Computed values

[r2SCAN on HSE06 geometries] diamond cubic Si (Fd-3m), Si interstitial, charge +1, spin 1/2, about C3v symmetry, nucleus: Si with 4 Si at 2.38 to 2.39 Å, 2.79 Å from the atom with the most spin (remark: this charge is never the stable one; the isotropic part lacks core polarization): isotropic hyperfine constant a(²⁹Si) = -95.2 MHz, b(²⁹Si) (A∥ = a + 2b) = 0.62 MHz